Simulation summary

When Sc₂PdAg (Fm3̄m, no. 225) is calculated with r2SCAN, the lowest zone-center optical phonon frequency (negative if imaginary) is 63.90 cm^-1.